Q: What does HSE give for the (110) surface of AuNiSb (F-43m) (10.6 Å film)?
A: The E_vac − EF is 4.87 eV.

Q: What does r2SCAN+SOC give for a (10-10)-oriented surface of hexagonal Rh3Sn (P6_3/mmc, No. 194) (14.5 Å slab)?
A: The E_vac − EF is 4.67 eV.